Relaxed structures from a DFT study of Be on Si's site next to P on C's site in SiC (P63mc)

They can include metastable forms and reference structures, such as a clean host or a free molecule. Learned potentials proposed many of the starting structures, and made any amorphous part.

A periodic cell (BeC199PSi199, charge +1), relaxed in HSE06:
400
Lattice="15.3638 0 0 -7.6819 13.3055 0 0 0 20.1123" pbc="T T T"
C 3.077 0 1.881
C 6.149 0.002 1.885
C 9.223 0.003 1.887
C -1.529 2.666 1.879
C 1.549 2.666 1.865
C 4.614 2.663 1.882
C 7.686 2.663 1.886
C 10.755 2.666 1.879
C -3.079 5.333 1.867
C 0.01 5.332 1.865
C 3.075 5.324 1.881
C 6.147 5.324 1.885
C 9.219 5.325 1.883
C -4.609 7.987 1.882
C -1.535 7.988 1.881
C 1.54 7.988 1.882
C 4.611 7.985 1.885
C 7.682 7.984 1.885
C -6.143 10.643 1.882
C -3.07 10.647 1.884
C 0.003 10.648 1.885
C 3.076 10.647 1.886
C 6.148 10.644 1.883
C -7.676 13.296 1.867
C 4.613 13.304 1.879
Si 0.027 1.762 2.465
Si 3.08 1.774 2.505
Si 6.149 1.775 2.51
Si 9.221 1.777 2.511
Si 12.287 1.772 2.481
Si 1.539 4.437 2.501
Si 4.61 4.437 2.509
Si 7.683 4.438 2.511
Si 10.755 4.442 2.504
Si -1.534 4.465 2.465
Si -3.073 7.105 2.506
Si 0.003 7.104 2.505
Si 3.074 7.098 2.509
Si 6.146 7.097 2.512
Si 9.219 7.1 2.511
Si -4.606 9.76 2.509
Si -1.534 9.761 2.511
Si 1.539 9.76 2.511
Si 4.611 9.758 2.511
Si 7.685 9.757 2.511
Si -6.139 12.415 2.506
Si -3.069 12.42 2.511
Si 0.004 12.421 2.513
Si 3.076 12.42 2.511
Si 6.151 12.417 2.504
C 0.035 1.754 4.348
C -1.537 4.477 4.348
C 3.079 1.773 4.396
C 6.15 1.776 4.405
C 9.228 1.78 4.409
C 12.29 1.774 4.389
C 1.535 4.435 4.396
C 4.608 4.436 4.404
C 7.682 4.438 4.406
C 10.755 4.443 4.401
C -3.073 7.105 4.401
C 0.001 7.103 4.396
C 3.072 7.096 4.404
C 6.145 7.097 4.406
C 9.219 7.1 4.405
C -4.605 9.761 4.402
C -1.532 9.762 4.404
C 1.54 9.762 4.405
C 4.611 9.757 4.406
C 7.685 9.757 4.405
C -6.139 12.415 4.401
C -3.067 12.421 4.404
C 0.008 12.424 4.408
C 3.083 12.425 4.409
C 6.152 12.416 4.402
Si -1.496 2.685 4.783
Si 3.078 0 5.025
Si 6.15 0.002 5.026
Si 9.226 0.005 5.029
Si 1.545 2.665 5.022
Si 4.609 2.661 5.018
Si 7.683 2.666 5.023
Si 10.761 2.677 5.021
Si -3.08 5.337 5.014
Si 0.007 5.329 5.022
Si 3.07 5.321 5.018
Si 6.143 5.323 5.024
Si 9.215 5.329 5.025
Si -4.61 7.991 5.023
Si -1.534 7.989 5.025
Si 1.535 7.984 5.018
Si 4.608 7.982 5.024
Si 7.681 7.983 5.026
Si -6.14 10.641 5.023
Si -3.069 10.647 5.025
Si 0.004 10.648 5.026
Si 3.077 10.644 5.023
Si 6.149 10.639 5.025
Si -7.673 13.293 5.014
Si 4.625 13.304 5.021
C 6.151 0.002 6.913
C 9.231 0.008 6.918
C 1.513 2.631 6.894
C 4.6 2.652 6.908
C 7.676 2.66 6.911
C 10.754 2.668 6.916
C -0.039 5.318 6.894
C 3.061 5.316 6.909
C 6.137 5.32 6.912
C 9.211 5.329 6.915
C -3.103 5.378 6.91
C -4.617 8.001 6.911
C -1.542 7.994 6.912
C 1.523 7.981 6.908
C 4.603 7.978 6.912
C 7.678 7.982 6.914
C -6.135 10.63 6.911
C -3.069 10.647 6.912
C 0.004 10.65 6.913
C 3.068 10.64 6.911
C 6.147 10.636 6.915
C -7.649 13.253 6.91
C -4.603 13.296 6.912
C 4.615 13.302 6.916
P -1.321 2.786 6.958
Si 4.61 0.878 7.544
Si 7.684 0.886 7.547
Si 6.137 3.553 7.548
Si 4.604 6.207 7.544
Si 7.672 6.212 7.545
Si 10.731 6.249 7.546
Si -3.076 8.878 7.543
Si -0.008 8.876 7.544
Si 3.072 8.861 7.548
Si 6.142 8.861 7.545
Si 9.215 8.869 7.544
Si -4.604 11.526 7.543
Si -1.535 11.533 7.543
Si 1.536 11.535 7.547
Si 7.704 11.492 7.546
Si 13.879 0.707 7.635
Si 1.55 0.882 7.551
Si 10.763 0.893 7.562
Si 3.065 3.55 7.551
Si 9.197 3.562 7.552
Si 12.161 3.684 7.635
Si -1.535 6.225 7.551
Si 1.534 6.202 7.551
Si 4.61 11.507 7.552
Be 0.417 3.789 7.731
C 1.535 0.875 9.44
C 4.608 0.884 9.435
C 7.682 0.887 9.437
C 10.76 0.891 9.448
C 3.066 3.542 9.433
C 6.14 3.547 9.435
C 9.212 3.55 9.439
C 0.007 3.553 9.445
C -1.548 6.215 9.44
C 1.527 6.207 9.433
C 4.6 6.205 9.433
C 7.674 6.208 9.435
C 10.746 6.216 9.438
C -3.077 8.872 9.435
C -0.004 8.872 9.435
C 3.068 8.867 9.435
C 6.14 8.865 9.435
C 9.214 8.868 9.436
C -4.61 11.528 9.435
C -1.537 11.532 9.435
C 1.536 11.533 9.437
C 4.607 11.527 9.439
C 7.683 11.521 9.438
C 13.833 0.859 9.483
C 12.269 3.568 9.483
Si 9.216 -0.001 10.063
Si 1.522 2.649 10.058
Si -1.522 2.67 10.064
Si 4.604 2.655 10.059
Si 7.675 2.659 10.062
Si 10.739 2.66 10.086
Si -3.082 5.346 10.085
Si -0.018 5.317 10.058
Si 3.063 5.317 10.061
Si 6.138 5.32 10.06
Si 9.211 5.326 10.063
Si -4.613 7.99 10.063
Si -1.541 7.989 10.061
Si 1.528 7.983 10.059
Si 4.603 7.979 10.06
Si 7.678 7.982 10.06
Si -6.143 10.639 10.063
Si -3.073 10.645 10.059
Si -0.003 10.646 10.059
Si 3.067 10.64 10.062
Si 6.145 10.637 10.063
Si -7.667 13.287 10.085
Si -4.607 13.299 10.061
Si -1.537 13.304 10.059
Si 4.6 13.293 10.086
C 6.145 0 11.943
C 9.217 0 11.946
C 1.534 2.655 11.947
C 4.605 2.659 11.942
C 7.678 2.661 11.944
C 13.821 2.658 11.946
C -0.007 5.325 11.947
C 3.067 5.32 11.942
C 6.141 5.321 11.942
C 9.214 5.323 11.945
C -1.54 7.986 11.945
C 1.532 7.982 11.942
C 4.605 7.981 11.942
C 7.679 7.982 11.943
C 10.752 7.985 11.946
C -3.074 10.645 11.943
C -0.001 10.645 11.943
C 3.07 10.642 11.944
C 6.143 10.642 11.945
C 9.218 10.642 11.946
C -4.609 13.302 11.945
C 10.747 2.66 11.958
C -3.078 5.33 11.959
C -7.679 13.298 11.959
C 4.604 13.301 11.958
Si -0.001 1.772 12.578
Si 3.072 1.77 12.574
Si 6.142 1.773 12.573
Si 9.211 1.772 12.581
Si 12.287 1.772 12.581
Si -1.54 4.436 12.578
Si 1.53 4.432 12.57
Si 4.605 4.433 12.572
Si 7.677 4.435 12.574
Si 10.749 4.438 12.581
Si -3.075 7.103 12.581
Si -0.005 7.098 12.574
Si 3.068 7.094 12.572
Si 6.142 7.095 12.573
Si 9.216 7.098 12.575
Si -4.609 9.758 12.575
Si -1.538 9.759 12.574
Si 1.533 9.756 12.573
Si 4.606 9.754 12.574
Si 7.681 9.755 12.575
Si -6.141 12.414 12.581
Si -3.072 12.417 12.574
Si -0.002 12.418 12.574
Si 3.067 12.414 12.581
Si 6.145 12.413 12.581
C -0.002 1.773 14.466
C 3.072 1.773 14.464
C 6.144 1.774 14.463
C 9.215 1.773 14.468
C 12.289 1.773 14.468
C -1.539 4.435 14.466
C 1.534 4.435 14.461
C 4.607 4.435 14.461
C 7.68 4.435 14.463
C 10.752 4.436 14.468
C -3.074 7.099 14.468
C -0.002 7.098 14.464
C 3.071 7.096 14.461
C 6.144 7.096 14.463
C 9.217 7.097 14.464
C -4.609 9.758 14.464
C -1.537 9.759 14.464
C 1.535 9.757 14.463
C 4.607 9.757 14.463
C 7.681 9.757 14.464
C -6.144 12.417 14.468
C -3.072 12.418 14.464
C -0.001 12.419 14.464
C 3.07 12.417 14.468
C 6.144 12.417 14.468
Si 0 -0.001 15.086
Si 3.074 -0.001 15.086
Si 6.145 0 15.085
Si 9.216 -0.001 15.088
Si -1.538 2.661 15.086
Si 1.536 2.661 15.083
Si 4.608 2.661 15.084
Si 7.679 2.661 15.086
Si 10.752 2.661 15.087
Si -3.075 5.324 15.086
Si -0.001 5.323 15.083
Si 3.071 5.322 15.082
Si 6.143 5.322 15.084
Si 9.215 5.323 15.086
Si -4.611 7.985 15.086
Si -1.537 7.986 15.086
Si 1.535 7.984 15.084
Si 4.607 7.982 15.084
Si 7.68 7.983 15.085
Si -6.145 10.643 15.086
Si -3.073 10.645 15.086
Si -0.001 10.645 15.085
Si 3.071 10.643 15.086
Si 6.144 10.642 15.086
Si 4.607 13.304 15.087
C 0 0 16.97
C 3.075 0 16.97
C 6.146 0.001 16.971
C 9.218 0.001 16.972
C 12.291 0 16.971
C -1.536 2.662 16.969
C 1.538 2.662 16.967
C 4.61 2.662 16.968
C 7.681 2.662 16.971
C 10.754 2.662 16.971
C -3.074 5.324 16.97
C 0.001 5.324 16.967
C 3.073 5.323 16.966
C 6.145 5.323 16.969
C 9.217 5.323 16.97
C -4.61 7.985 16.97
C -1.536 7.986 16.97
C 1.537 7.985 16.968
C 4.609 7.984 16.969
C 7.681 7.984 16.97
C -6.145 10.644 16.97
C -3.072 10.645 16.97
C 0.001 10.646 16.971
C 3.073 10.645 16.971
C 6.145 10.643 16.97
Si 1.538 0.887 17.594
Si 4.61 0.888 17.597
Si 7.682 0.888 17.599
Si 10.754 0.888 17.598
Si 13.828 0.887 17.595
Si 0.001 3.55 17.592
Si 3.075 3.55 17.593
Si 6.146 3.549 17.598
Si 9.217 3.55 17.597
Si 12.291 3.55 17.595
Si -1.536 6.212 17.594
Si 1.538 6.211 17.593
Si 4.609 6.21 17.596
Si 7.681 6.21 17.598
Si 10.753 6.212 17.595
Si -3.073 8.872 17.597
Si 0.001 8.872 17.597
Si 3.073 8.871 17.598
Si 6.145 8.87 17.598
Si 9.218 8.871 17.598
Si -4.608 11.532 17.597
Si -1.536 11.533 17.598
Si 1.537 11.532 17.599
Si 4.609 11.531 17.597
Si 7.682 11.529 17.595
C 1.539 0.887 19.484
C 4.612 0.888 19.489
C 7.684 0.889 19.492
C 10.756 0.889 19.49
C 13.83 0.888 19.487
C 6.148 3.55 19.49
C 0.003 3.551 19.483
C 3.078 3.551 19.483
C 9.219 3.551 19.489
C 12.292 3.551 19.487
C -1.535 6.213 19.484
C 1.541 6.213 19.483
C 4.611 6.211 19.488
C 7.682 6.211 19.49
C 10.752 6.213 19.485
C -3.073 8.872 19.489
C 0.002 8.873 19.489
C 3.075 8.873 19.49
C 6.146 8.87 19.49
C 9.218 8.871 19.489
C -4.608 11.532 19.489
C -1.535 11.533 19.49
C 1.538 11.533 19.492
C 4.611 11.531 19.489
C 7.683 11.528 19.485
Si 3.076 0 20.106
Si 6.148 0.001 20.11
Si 9.22 0.002 20.11
Si 12.293 -0.001 20.102
Si -1.533 2.664 20.097
Si 1.544 2.664 20.095
Si 4.612 2.663 20.107
Si 7.683 2.663 20.11
Si 10.755 2.664 20.102
Si -3.076 5.329 20.096
Si 0.006 5.328 20.095
Si 3.076 5.325 20.105
Si 6.146 5.324 20.109
Si 9.218 5.325 20.107
Si -4.609 7.986 20.107
Si -1.535 7.987 20.106
Si 1.539 7.986 20.107
Si 4.61 7.984 20.109
Si 7.682 7.984 20.109
Si -6.144 10.644 20.107
Si -3.071 10.646 20.109
Si 0.002 10.647 20.11
Si 3.074 10.646 20.11
Si 6.147 10.644 20.107
Si -7.678 13.301 20.096

A periodic cell (BeC199PSi199, net moment 1 μB), relaxed in HSE06:
400
Lattice="15.3638 0 0 -7.6819 13.3055 0 0 0 20.1123" pbc="T T T"
Si 6.147 0.001 -0.001
Si 6.146 5.323 -0.001
Si 4.61 7.984 -0.001
Si 7.682 7.984 -0.002
Si -3.072 10.646 -0.002
Si 0.001 10.646 -0.001
C 3.075 0 1.881
C 6.148 0.001 1.885
C 9.221 0.002 1.885
C -1.532 2.664 1.88
C 1.547 2.665 1.867
C 4.613 2.663 1.882
C 7.683 2.663 1.885
C 10.751 2.666 1.875
C -3.079 5.331 1.869
C 0.009 5.33 1.867
C 3.074 5.323 1.882
C 6.146 5.323 1.885
C 9.218 5.324 1.883
C -4.61 7.986 1.883
C -1.536 7.986 1.881
C 1.539 7.986 1.882
C 4.61 7.984 1.885
C 7.682 7.984 1.885
C -6.144 10.643 1.883
C -3.071 10.646 1.884
C 0.002 10.647 1.885
C 3.075 10.646 1.885
C 6.147 10.644 1.883
C -7.678 13.297 1.869
C 4.611 13.301 1.875
Si 0.025 1.764 2.474
Si 3.078 1.774 2.511
Si 6.147 1.775 2.513
Si 9.218 1.776 2.512
Si 12.281 1.769 2.48
Si 1.537 4.436 2.511
Si 4.609 4.436 2.513
Si 7.682 4.437 2.513
Si 10.755 4.44 2.506
Si -1.533 4.463 2.474
Si -3.072 7.103 2.509
Si 0.002 7.101 2.511
Si 3.073 7.097 2.514
Si 6.146 7.097 2.514
Si 9.219 7.099 2.513
Si -4.607 9.759 2.511
Si -1.535 9.759 2.513
Si 1.538 9.758 2.513
Si 4.61 9.757 2.513
Si 7.684 9.757 2.513
Si -6.14 12.416 2.509
Si -3.071 12.42 2.513
Si 0.002 12.42 2.514
Si 3.074 12.418 2.512
Si 6.149 12.417 2.506
C 0.032 1.756 4.354
C 3.077 1.773 4.397
C 6.148 1.775 4.404
C 9.223 1.778 4.407
C 12.279 1.767 4.376
C 1.535 4.435 4.4
C 4.608 4.435 4.405
C 7.682 4.437 4.406
C 10.755 4.44 4.402
C -1.536 4.472 4.354
C -3.073 7.103 4.402
C 0.001 7.101 4.397
C 3.072 7.096 4.405
C 6.145 7.097 4.406
C 9.219 7.099 4.405
C -4.606 9.76 4.402
C -1.534 9.76 4.405
C 1.538 9.76 4.404
C 4.61 9.757 4.406
C 7.684 9.757 4.405
C -6.141 12.416 4.402
C -3.07 12.42 4.405
C 0.005 12.422 4.407
C 3.078 12.421 4.407
C 6.149 12.417 4.402
Si -1.514 2.675 4.792
Si 3.076 0.003 5.029
Si 6.148 0.002 5.027
Si 9.222 0.003 5.029
Si 1.544 2.667 5.045
Si 4.608 2.66 5.026
Si 7.681 2.663 5.025
Si 10.755 2.671 5.022
Si -3.077 5.332 5.019
Si 0.008 5.327 5.045
Si 3.068 5.32 5.028
Si 6.142 5.322 5.027
Si 9.215 5.326 5.027
Si -4.609 7.989 5.025
Si -1.532 7.985 5.029
Si 1.534 7.983 5.026
Si 4.607 7.981 5.027
Si 7.681 7.983 5.028
Si -6.141 10.642 5.025
Si -3.07 10.647 5.027
Si 0.002 10.646 5.027
Si 3.074 10.643 5.025
Si 6.147 10.641 5.027
Si -7.676 13.298 5.019
Si 4.618 13.302 5.022
C 6.149 0 6.913
C 9.225 0.004 6.917
C 1.555 2.641 6.904
C 4.613 2.658 6.912
C 7.674 2.661 6.912
C 10.734 2.666 6.915
P -1.374 2.756 6.946
C -0.009 5.349 6.904
C 3.067 5.32 6.913
C 6.141 5.322 6.914
C 9.212 5.328 6.915
C -3.1 5.373 6.911
C -4.616 8 6.911
C -1.542 7.992 6.914
C 1.535 7.989 6.912
C 4.606 7.98 6.914
C 7.68 7.983 6.914
C -6.135 10.631 6.911
C -3.07 10.646 6.913
C 0.002 10.648 6.913
C 3.068 10.639 6.912
C 6.147 10.637 6.915
C -7.652 13.257 6.911
C -4.605 13.297 6.914
C 4.602 13.287 6.915
Si 1.547 0.902 7.548
Si 4.608 0.885 7.542
Si 7.681 0.887 7.544
Si 3.062 3.541 7.542
Si 6.138 3.55 7.545
Si 9.192 3.556 7.548
Si -1.519 6.212 7.548
Si 1.524 6.204 7.542
Si 4.601 6.205 7.543
Si 7.673 6.211 7.544
Si 10.736 6.244 7.544
Si -3.072 8.876 7.543
Si -0.003 8.872 7.542
Si 3.07 8.864 7.545
Si 6.142 8.863 7.544
Si 9.217 8.87 7.544
Si -4.605 11.53 7.543
Si -1.535 11.532 7.542
Si 1.535 11.532 7.545
Si 4.602 11.506 7.548
Si 7.703 11.499 7.544
Si 13.858 0.704 7.624
Si 10.758 0.889 7.557
Si 12.147 3.667 7.624
Be 0.345 3.747 7.697
C 1.535 0.882 9.441
C 4.609 0.886 9.435
C 7.682 0.888 9.436
C 10.758 0.89 9.446
C 3.071 3.545 9.435
C 6.142 3.548 9.436
C 9.212 3.549 9.438
C -1.542 6.211 9.441
C 1.532 6.21 9.435
C 4.605 6.207 9.434
C 7.677 6.209 9.435
C 10.748 6.216 9.437
C -3.075 8.872 9.436
C -0.002 8.871 9.435
C 3.07 8.869 9.436
C 6.143 8.867 9.435
C 9.216 8.87 9.436
C -4.609 11.53 9.436
C -1.536 11.532 9.435
C 1.536 11.532 9.436
C 4.607 11.526 9.438
C 7.684 11.523 9.437
C 13.829 0.859 9.479
C 0.014 3.557 9.464
C 12.267 3.565 9.479
Si -1.511 2.676 10.049
Si 3.071 0 10.057
Si 6.144 0 10.056
Si 9.216 -0.001 10.06
Si 1.52 2.665 10.055
Si 4.603 2.66 10.056
Si 7.675 2.661 10.06
Si 10.742 2.661 10.081
Si -3.076 5.342 10.078
Si -0.005 5.307 10.055
Si 3.065 5.318 10.054
Si 6.14 5.321 10.057
Si 9.214 5.326 10.059
Si -4.611 7.989 10.06
Si -1.537 7.983 10.057
Si 1.532 7.979 10.056
Si 4.605 7.98 10.057
Si 7.68 7.983 10.057
Si -6.142 10.641 10.06
Si -3.073 10.645 10.057
Si -0.002 10.644 10.056
Si 3.069 10.64 10.059
Si 6.146 10.639 10.059
Si -7.667 13.294 10.078
Si 4.602 13.295 10.081
C 6.145 0 11.943
C 9.217 0 11.946
C 4.608 2.66 11.943
C 7.68 2.661 11.944
C 13.822 2.658 11.943
C 3.07 5.321 11.941
C 6.143 5.322 11.942
C 9.216 5.323 11.944
C -4.61 7.985 11.945
C -1.538 7.986 11.945
C 1.534 7.984 11.943
C 4.607 7.982 11.942
C 7.68 7.983 11.943
C -6.145 10.644 11.945
C -3.073 10.645 11.943
C -0.001 10.645 11.943
C 3.071 10.644 11.944
C 6.145 10.643 11.944
C -4.608 13.304 11.945
C 1.541 2.656 11.951
C 10.748 2.66 11.957
C -3.076 5.329 11.956
C -0.003 5.33 11.951
C -7.678 13.3 11.956
C 4.604 13.301 11.957
Si 0.001 1.776 12.572
Si 3.072 1.773 12.574
Si 6.143 1.774 12.571
Si 9.213 1.772 12.578
Si 12.291 1.774 12.576
Si -1.535 4.436 12.572
Si 1.532 4.433 12.569
Si 4.605 4.434 12.569
Si 7.679 4.435 12.572
Si 10.752 4.438 12.577
Si -3.073 7.102 12.578
Si -0.002 7.097 12.574
Si 3.069 7.094 12.569
Si 6.143 7.096 12.571
Si 9.217 7.098 12.572
Si -4.608 9.758 12.573
Si -1.537 9.758 12.572
Si 1.534 9.756 12.571
Si 4.607 9.755 12.572
Si 7.682 9.757 12.572
Si -6.141 12.417 12.578
Si -3.073 12.418 12.572
Si -0.002 12.418 12.572
Si 3.068 12.416 12.578
Si 6.146 12.416 12.577
C -0.001 1.774 14.465
C 3.075 1.773 14.466
C 6.145 1.774 14.463
C 9.216 1.773 14.467
C 12.289 1.774 14.467
C -1.538 4.435 14.465
C 1.536 4.435 14.463
C 4.608 4.435 14.462
C 7.681 4.435 14.463
C 10.753 4.436 14.467
C -3.073 7.099 14.467
C -0.001 7.099 14.466
C 3.072 7.097 14.462
C 6.145 7.096 14.462
C 9.218 7.097 14.463
C -4.609 9.758 14.464
C -1.536 9.759 14.464
C 1.536 9.758 14.463
C 4.608 9.757 14.463
C 7.682 9.757 14.463
C -6.144 12.418 14.467
C -3.072 12.418 14.464
C -0.001 12.419 14.464
C 3.07 12.417 14.467
C 6.145 12.417 14.467
Si 0.001 0 15.084
Si 3.075 0 15.085
Si 6.145 0 15.084
Si 9.216 -0.001 15.087
Si 12.29 0 15.085
Si -1.537 2.661 15.083
Si 1.537 2.661 15.081
Si 4.609 2.661 15.083
Si 7.68 2.661 15.085
Si 10.753 2.661 15.085
Si -3.073 5.323 15.084
Si 0 5.323 15.081
Si 3.072 5.322 15.081
Si 6.144 5.322 15.083
Si 9.216 5.323 15.084
Si -4.61 7.985 15.085
Si -1.536 7.986 15.085
Si 1.536 7.984 15.083
Si 4.608 7.983 15.083
Si 7.681 7.983 15.084
Si -6.145 10.644 15.085
Si -3.072 10.645 15.084
Si 0 10.645 15.084
Si 3.071 10.643 15.085
Si 6.145 10.643 15.084
C 0.001 0 16.969
C 3.074 0 16.97
C 6.146 0.001 16.97
C 9.218 0 16.972
C 12.291 0 16.97
C -1.536 2.662 16.969
C 1.538 2.662 16.968
C 4.611 2.662 16.969
C 7.681 2.662 16.97
C 10.754 2.662 16.97
C -3.073 5.324 16.969
C 0.001 5.324 16.968
C 3.074 5.323 16.967
C 6.145 5.323 16.969
C 9.217 5.323 16.969
C -4.61 7.985 16.969
C -1.536 7.986 16.97
C 1.537 7.985 16.969
C 4.609 7.984 16.969
C 7.682 7.984 16.969
C -6.145 10.644 16.97
C -3.072 10.645 16.97
C 0 10.645 16.97
C 3.073 10.644 16.97
C 6.145 10.643 16.969
Si 1.538 0.887 17.595
Si 4.61 0.888 17.598
Si 7.682 0.888 17.599
Si 10.754 0.887 17.597
Si 13.828 0.888 17.595
Si 0.001 3.549 17.593
Si 3.075 3.55 17.594
Si 6.146 3.549 17.598
Si 9.217 3.55 17.596
Si 12.291 3.549 17.595
Si -1.536 6.211 17.595
Si 1.538 6.211 17.594
Si 4.609 6.21 17.597
Si 7.681 6.21 17.598
Si 10.753 6.211 17.595
Si -3.073 8.872 17.598
Si 0.001 8.871 17.598
Si 3.073 8.871 17.598
Si 6.145 8.87 17.598
Si 9.218 8.871 17.598
Si -4.609 11.532 17.598
Si -1.536 11.532 17.598
Si 1.537 11.532 17.599
Si 4.609 11.53 17.596
Si 7.682 11.53 17.595
C 1.539 0.887 19.485
C 4.611 0.888 19.489
C 7.683 0.888 19.491
C 10.755 0.888 19.488
C 13.829 0.887 19.486
C 6.147 3.55 19.489
C 0.003 3.55 19.484
C 3.077 3.551 19.484
C 9.217 3.551 19.487
C 12.292 3.55 19.486
C -1.535 6.212 19.485
C 1.541 6.212 19.484
C 4.611 6.211 19.489
C 7.681 6.21 19.489
C 10.752 6.212 19.485
C -3.073 8.872 19.489
C 0.001 8.872 19.489
C 3.074 8.872 19.489
C 6.146 8.87 19.489
C 9.218 8.871 19.489
C -4.608 11.532 19.489
C -1.535 11.533 19.49
C 1.538 11.533 19.491
C 4.61 11.53 19.487
C 7.683 11.528 19.485
Si 3.075 0 20.108
Si 9.219 0.001 20.11
Si -1.534 2.663 20.101
Si 1.543 2.664 20.099
Si 4.611 2.663 20.109
Si 7.682 2.663 20.11
Si 10.753 2.664 20.102
Si -3.075 5.327 20.099
Si 0.005 5.327 20.099
Si 3.075 5.324 20.109
Si 9.218 5.325 20.108
Si -4.609 7.985 20.109
Si -1.536 7.985 20.108
Si 1.538 7.985 20.109
Si -6.144 10.644 20.109
Si 3.074 10.645 20.11
Si 6.147 10.643 20.108
Si -7.679 13.301 20.099
Si 4.611 13.303 20.102
